Simulation summary

Within r²SCAN+rVV10, In(101) on O-ended PtCoO2(01−11) (delafossite structure) (remark: this method failed its lab check) is found to have an interface separation energy of 2.11 J/m2, a metal–substrate work of adhesion W_a (not exceeding 2σ_metal) of 1.03 J/m2 and a wetting angle θ of 0 °.
Within r²SCAN+rVV10, Pnma NdScO3(101) with a C2/m Al2O3(100) overlayer is found to have a work of separation per unit area of 1.70 J/m2, a closest atomic contact across the interface of 1.88 Å and an interface dipole barrier of 1.35 eV.